Simulation summary

1. Y5Sn2Te5 [I4/mmm]: r2SCAN net magnetization 0.00 Bohr magnetons per atom
2. AlCoFe₂(001) surface [Immm]: r2SCAN surface energy per unit area 2.34 J/m^2
3. TaTi₃N₄ [Pm3̄m], spin-orbit: if heavy: derived from Eliashberg theory (on r2SCAN's linear response, with PBEsol's spin-orbit correction) pair-breaking current density in the absence of defects 398 MA/cm²
4. TiSe₂O₆ [P2₁/c]: r2SCAN+rVV10 modulus of rigidity (G) 33 GPa, modulus of elasticity in tension 72 GPa
5. lanthanum metaborate [C2/c], temperature: 300: r2SCAN phonon thermal conductivity along the c axis at 300 K from r2SCAN Boltzmann transport calculations 3.49 W/mK
6. CdSbAs [Pna2₁], temperature: 300: r2SCAN phonon thermal conductivity along the c axis at 300 K from r2SCAN Boltzmann transport calculations 3.64 W/mK
7. YAsO3 [P21/c]: r2SCAN calculated lowest direct bandgap 4.37 eV, calculated band gap including spin-orbit coupling 4.28 eV
8. scandium monogermanide [Pnma], spin-orbit: if heavy: r2SCAN with the coupling to phonons Sommerfeld constant from r2SCAN with any spin-orbit coupling correction included 2.44 mJ/(mol K²)